{"compound": "Al7As6Sb", "space_group": "R3m", "method": "DFT (PBEsol)", "elastic constant C13 [GPa]": 36.27, "elastic constant C33 [GPa]": 134.9, "elastic constant C44 [GPa]": 32.82, "Poisson's ratio (Hill average)": 0.269, "Vickers hardness (empirical estimate) [GPa]": 5.662, "longitudinal speed of sound in a polycrystal [km/s]": 5.582}
{"compound": "Cs6Te2SeS", "space_group": "P3, #143", "method": "DFT (PBEsol)", "elastic constant C13 [GPa]": 9.93, "elastic constant C33 [GPa]": 19.22, "elastic constant C44 [GPa]": 8.35, "Poisson's ratio (Hill average)": 0.297, "longitudinal speed of sound in a polycrystal [km/s]": 2.273, "transverse speed of sound in a polycrystal [km/s]": 1.221}
{"compound": "Sc3CoIn2", "space_group": "P4/mmm, #123", "method": "HSE06 hybrid DFT", "elastic constant C13 [GPa]": 59.50, "elastic constant C33 [GPa]": 114.5, "elastic constant C44 [GPa]": 73.18, "largest spin moment on one atom [μB]": 1.807, "Poisson's ratio (Hill average)": 0.237, "longitudinal speed of sound in a polycrystal [km/s]": 5.050}
{"compound": "Cd4Mg3Se2Te5", "space_group": "R3m, #160", "method": "DFT (PBEsol)", "elastic constant C13 [GPa]": 28.41, "elastic constant C33 [GPa]": 66.21, "elastic constant C44 [GPa]": 11.60, "Poisson's ratio (Hill average)": 0.352, "longitudinal speed of sound in a polycrystal [km/s]": 3.472, "transverse speed of sound in a polycrystal [km/s]": 1.657}
{"compound": "Cr5Al4Si", "space_group": "P4/mmm, #123", "method": "DFT (PBEsol)", "elastic constant C13 [GPa]": 97.78, "elastic constant C33 [GPa]": 221.4, "elastic constant C44 [GPa]": 115.4, "largest spin moment on one atom [μB]": 2.455, "Poisson's ratio (Hill average)": 0.237, "longitudinal speed of sound in a polycrystal [km/s]": 7.226}
{"compound": "B4PAsSb2", "space_group": "I-42m, #121", "method": "DFT (PBEsol)", "elastic constant C13 [GPa]": 68.95, "elastic constant C33 [GPa]": 244.8, "elastic constant C44 [GPa]": 125.5, "Poisson's ratio (Hill average)": 0.167, "Vickers hardness (empirical estimate) [GPa]": 16.26, "longitudinal speed of sound in a polycrystal [km/s]": 7.046}
{"compound": "SrTaNO2", "space_group": "P4mm", "method": "DFT (PBEsol)", "elastic constant C13 [GPa]": 107.0, "elastic constant C33 [GPa]": 159.5, "elastic constant C44 [GPa]": 90.79, "Poisson's ratio (Hill average)": 0.258, "longitudinal speed of sound in a polycrystal [km/s]": 5.971, "transverse speed of sound in a polycrystal [km/s]": 3.410}
{"compound": "MgAg2SnS4", "space_group": "P-42m, #111", "method": "DFT (PBEsol)", "elastic constant C13 [GPa]": 54.63, "elastic constant C33 [GPa]": 74.58, "elastic constant C44 [GPa]": 22.15, "Poisson's ratio (Hill average)": 0.382, "longitudinal speed of sound in a polycrystal [km/s]": 4.337, "transverse speed of sound in a polycrystal [km/s]": 1.893}
{"compound": "Au3NbSeTe3", "space_group": "R3m, #160", "method": "DFT (PBEsol)", "elastic constant C13 [GPa]": 21.93, "elastic constant C33 [GPa]": 57.54, "elastic constant C44 [GPa]": 20.37, "Poisson's ratio (Hill average)": 0.266, "longitudinal speed of sound in a polycrystal [km/s]": 2.655, "transverse speed of sound in a polycrystal [km/s]": 1.499}
{"compound": "V2Al", "space_group": "I4/mmm, #139", "method": "HSE06 hybrid DFT", "elastic constant C13 [GPa]": 100.9, "elastic constant C33 [GPa]": 251.9, "elastic constant C44 [GPa]": 125.3, "Poisson's ratio (Hill average)": 0.240, "longitudinal speed of sound in a polycrystal [km/s]": 7.705, "transverse speed of sound in a polycrystal [km/s]": 4.504}
{"compound": "Sc2ZnTiO6", "space_group": "R-3, #148", "method": "HSE06 hybrid DFT", "elastic constant C13 [GPa]": 78.92, "elastic constant C33 [GPa]": 245.4, "elastic constant C44 [GPa]": 67.11, "Poisson's ratio (Hill average)": 0.298, "longitudinal speed of sound in a polycrystal [km/s]": 7.610, "transverse speed of sound in a polycrystal [km/s]": 4.079}
{"compound": "Ta2Ti2CN3", "space_group": "P3m1, #156", "method": "DFT (PBEsol)", "elastic constant C13 [GPa]": 108.3, "elastic constant C33 [GPa]": 765.2, "elastic constant C44 [GPa]": 104.8, "largest spin moment on one atom [μB]": 0.292, "Poisson's ratio (Hill average)": 0.264, "longitudinal speed of sound in a polycrystal [km/s]": 7.089}